GaN with Si$_{3}$N$_{4}$ films on its polar faces, Ga atom (bonded to 3 N at 1.87 to 1.89 Å and 1 H at 1.95 Å; bonded to the added H; 3.3 Å into the GaN from the interface at the N face (000-1) of GaN) at interstitial H (charge +1; 5.2 Å into the GaN from the interface at the N face (000-1) of GaN) in a stack / r²SCAN ΔSCF on HSE06 geometries (remark: atoms' shifts narrowly missed their lab check; one small model of the interface) / Ga 2p XPS chemical shift relative to the average binding energy inside defect-free GaN 1.29 eV
non-crystalline InGaZnO$_{4}$ formed by cooling at 3 kelvin per picosecond, Ga atom (neighbours O at 1.82, 1.95 and 1.98 Å; H at 1.56 Å; nearest metal Zn at 3.08 Å; 1.56 Å from the defect) at an O vacancy holding one H (charge -1; as H on metal; the missing O was bonded to 3 Ga; nearest metals Ga at 1.7 Å, Ga at 2.0 Å, Ga at 2.2 Å, Ga at 3.0 Å and Zn at 3.3 Å) / LAK ΔSCF on r²SCAN geometries (remark: not checked against measurements; a learned potential made the glass; metals trap two of the electrons, and in HSE06 such forms are almost never as stable as charge +1; without the cell's charged background, about 0.2 eV higher per unit of positive charge) / Ga 2p core-level binding energy shift relative to the Ga average in the defect-free film -0.36 eV
zinc blende gallium phosphide [F$\bar{4}$3m], Va$_{\mathrm{P}}$-Si$_{\mathrm{Ga}}$, charge 0, atom: Ga with 3 P at 2.40 to 2.55 Å and 1 Ga at 2.77 Å, 1.9 Å from the defect / PBEsol ΔSCF on r²SCAN geometries (remark: such values missed their lab check, which had only other elements; one k-point can split like atoms by about 0.3 eV) / binding-energy shift of the Ga 2p photoemission peak from its position in the defect-free material -0.30 eV
amorphous In-Ga mixed oxide with a molar In-to-Ga ratio of 1:5, Ga atom (with a share of the trapped electrons; neighbours O at 1.95, 1.96, 1.97 and 2.01 Å; nearest metal Ga at 2.50 Å; 1.85 Å from the defect) at an O vacancy (charge 0; the missing O was bonded to 4 Ga; nearest metals Ga at 1.9 Å, Ga at 1.9 Å, Ga at 2.4 Å, Ga at 2.8 Å and Ga at 3.1 Å) / HSE06 ΔSCF on r²SCAN geometries (remark: not checked against measurements; a learned potential made the glass; includes a lasting rearrangement of the glass) / Ga 2p core-level binding energy shift relative to the Ga average in the defect-free film -0.88 eV
SiO2 on the polar faces of GaN, Ga atom (bonded to 3 N at 1.91 to 1.93 Å and 1 Cl at 2.46 Å; bonded to the added Cl; 0.8 Å into the GaN from the interface at the Ga face (0001) of GaN) at a Ga dangling bond (backed by three N) with added Cl (charge 0; 0.1 Å into the amorphous SiO2 from the interface at the Ga face (0001) of GaN) in a stack / r²SCAN ΔSCF on HSE06 geometries (remark: atoms' shifts narrowly missed their lab check; one small model of the interface) / Ga 2p BE shift vs. the same atom without the defect 1.19 eV
amorphous Ga-Zn mixed oxide with a molar Ga-to-Zn ratio of 2:1, Ga atom (with a share of the trapped electrons; neighbours O at 1.83, 1.86 and 1.91 Å; nearest metal Zn at 2.49 Å; 1.57 Å from the defect) at an O vacancy (charge 0; the missing O was bonded to 2 Ga and 1 Zn; nearest metals Ga at 1.5 Å, Ga at 1.6 Å, Zn at 1.6 Å, Zn at 3.7 Å and Ga at 3.8 Å) / LAK ΔSCF on r²SCAN geometries (remark: not checked against measurements; a learned potential made the glass) / Ga 2p core-level binding energy shift relative to the Ga average in the defect-free film -0.25 eV
amorphous Ga-Zn mixed oxide with a molar Ga-to-Zn ratio of 5:1, Ga atom (with a share of the trapped electrons; neighbours O at 1.89, 1.94 and 1.95 Å; nearest metal Ga at 2.49 Å; 2.39 Å from the defect) at interstitial H (charge -1; as a hydroxyl; nearest metals Ga at 2.4 Å, Ga at 2.5 Å, Ga at 2.6 Å, Ga at 2.6 Å and Ga at 2.9 Å) / r²SCAN ΔSCF (remark: not checked against measurements; a learned potential made the glass; metals trap two of the electrons; includes a lasting rearrangement of the glass; without the cell's charged background, about 0.2 eV higher per unit of positive charge) / Ga 2p core-level binding energy shift relative to the Ga average in the defect-free film -0.14 eV
Al$_{2}$O$_{3}$ film on the GaN(0001) substrate, Ga atom (bonded to 1 O at 1.91 Å, 2 N at 1.92 to 1.93 Å and 1 F at 1.95 Å; bonded to the added F; 0.6 Å into the GaN from the interface at the Ga face (0001) of GaN) at an N vacancy with added F (charge 0; 0.4 Å into the GaN from the interface at the Ga face (0001) of GaN) in a stack / r²SCAN ΔSCF on HSE06 geometries (remark: atoms' shifts narrowly missed their lab check; one small model of the interface; the glass has partly ordered) / Ga 2p BE shift vs. the same atom without the defect 0.67 eV
amorphous multicomponent oxide with In, Ga and Zn cations in a mole ratio of 1:3:2, Ga atom (with a share of the trapped electrons; neighbours O at 1.82, 1.86 and 2.05 Å; nearest metal In at 2.57 Å; 2.34 Å from the defect) at interstitial H (charge -1; as a hydroxyl; nearest metals Ga at 2.3 Å, Zn at 2.4 Å, Zn at 2.7 Å, In at 2.8 Å and Ga at 2.8 Å) / LAK ΔSCF on r²SCAN geometries (remark: not checked against measurements; a learned potential made the glass; metals trap two of the electrons, and in HSE06 such forms are almost never as stable as charge +1; includes a lasting rearrangement of the glass; without the cell's charged background, about 0.2 eV higher per unit of positive charge) / Ga 2p core-level binding energy shift relative to the Ga average in the defect-free film -0.24 eV
amorphous In-Ga mixed oxide with a molar In-to-Ga ratio of 1:2, metal with a share of the trapped electrons at an O vacancy (charge 0) / LAK ΔSCF on r²SCAN geometries (remark: not checked against measurements; a learned potential made the glass; some sites may ionize in a larger cell; some sites include a lasting rearrangement of the glass) / Ga 2p ⟨ΔE$_{b}$⟩ over 38 Ga sites (zero at the mean Ga binding energy of the film without defects) -0.40 eV / minimum Ga 2p core-level shift (CLS) across 38 Ga sites, referenced to the mean Ga binding energy in the defect-free film -1.15 eV / highest Ga 2p core-level shift among 38 Ga sites, relative to the mean Ga 2p binding energy of the defect-free film 0.17 eV / 1σ spread of the Ga 2p core-level binding-energy shift over 38 sites where that atom is Ga 0.28 eV / average Ga 2p binding energy shift of the 32 Ga atoms coordinated by 3 O, with respect to the Ga average in the defect-free film -0.40 eV / average Ga 2p binding energy shift of the 6 Ga atoms coordinated by 4 O, with respect to the Ga average in the defect-free film -0.38 eV
epitaxial Al$_{0.25}$Ga$_{0.75}$N on GaN(0001) with no misfit strain relaxation, Ga atom (bonded to 4 N at 1.95 to 1.96 Å; 3.4 Å from the defect's centre; 4.2 Å into the Al0.25Ga0.75N from the interface at the Ga face (0001) of GaN) (the higher in binding energy of 2 such) at interstitial H (charge +1; 5.3 Å into the Al0.25Ga0.75N from the interface at the Ga face (0001) of GaN) in a stack / PBEsol ΔSCF on HSE06 geometries (remark: atoms' shifts narrowly missed their lab check; one small model of the interface; the alloy is an ordered stand-in; includes this model's interface dipole) / Ga 2p XPS chemical shift relative to the average binding energy inside defect-free GaN 0.40 eV / initial-state term of the Ga 2p XPS chemical shift, measured from the mean peak position within the GaN layer of the defect-free model 0.35 eV / Ga 2p final-state shift vs. the average peak position in the interior of the pristine GaN 0.05 eV
amorphous multicomponent oxide with In, Ga and Zn cations in a mole ratio of 5:1:3, Ga atom (with a share of the trapped electrons; neighbours O at 1.88, 1.95 and 1.97 Å; nearest metal In at 2.64 Å; 4.63 Å from the defect) at interstitial H (charge -1; as a hydroxyl; nearest metals Zn at 2.6 Å, Zn at 2.6 Å, In at 2.6 Å, In at 2.6 Å and Ga at 2.7 Å) / LAK ΔSCF on r²SCAN geometries (remark: not checked against measurements; a learned potential made the glass; metals trap two of the electrons, and in HSE06 such forms are almost never as stable as charge +1; includes a lasting rearrangement of the glass; without the cell's charged background, about 0.2 eV higher per unit of positive charge) / Ga 2p core-level binding energy shift relative to the Ga average in the defect-free film 0.04 eV
beta-Ga2O3 [C2/m], Hg on Ga's site, charge -1, on the Ga site with 6 O at 1.94 to 2.07 Å, atom: Ga with 6 O at 1.90 to 2.06 Å, 3.1 Å from the defect / HSE06 ΔSCF on r²SCAN geometries (remark: such values missed their lab check, which had only other elements) / Ga 2p BE shift referenced to the same crystallographic site in the pristine host -0.53 eV / Ga 2p core-level binding energy shift relative to the average over Ga sites in the perfect crystal -0.57 eV
wurtzite GaN [P63mc], Pb on Ga's site, charge -1, atom: Ga with 4 N at 1.89 to 1.97 Å, 3.3 Å from the defect / r²SCAN ΔSCF (remark: such values missed their lab check, which had only other elements) / binding-energy shift of the Ga 2p photoemission peak from its position in the defect-free material -0.50 eV / Ga 2p initial-state CLS vs. defect-free bulk -0.45 eV / final-state contribution to the Ga 2p core-level shift relative to the perfect crystal -0.05 eV
amorphous Ga-Zn mixed oxide with a molar Ga-to-Zn ratio of 1:1, Ga atom (with a share of the trapped electrons; neighbours O at 1.88, 1.90 and 1.91 Å; nearest metal Ga at 2.41 Å; 4.21 Å from the defect) at interstitial H (charge -1; as a hydroxyl; nearest metals Zn at 2.2 Å, Zn at 2.5 Å, Ga at 2.7 Å, Ga at 2.8 Å and Ga at 3.0 Å) / LAK ΔSCF on r²SCAN geometries (remark: not checked against measurements; a learned potential made the glass; metals trap two of the electrons; without the cell's charged background, about 0.2 eV higher per unit of positive charge) / Ga 2p core-level binding energy shift relative to the Ga average in the defect-free film -0.82 eV
amorphous multicomponent oxide with In, Ga and Zn cations in a mole ratio of 2:3:1, Ga atom (neighbours O at 1.87, 1.92, 2.02 and 2.12 Å; H at 1.63 Å; nearest metal In at 3.02 Å; 1.63 Å from the defect) at an O vacancy holding one H (charge +1; as H on metal; the missing O was bonded to 1 In and 2 Ga; nearest metals Ga at 1.6 Å, In at 2.5 Å, Ga at 2.8 Å, Ga at 2.8 Å and In at 3.2 Å) / LAK ΔSCF on r²SCAN geometries (remark: not checked against measurements; a learned potential made the glass; includes a lasting rearrangement of the glass; without the cell's charged background, about 0.2 eV higher per unit of positive charge) / Ga 2p core-level binding energy shift relative to the Ga average in the defect-free film 0.15 eV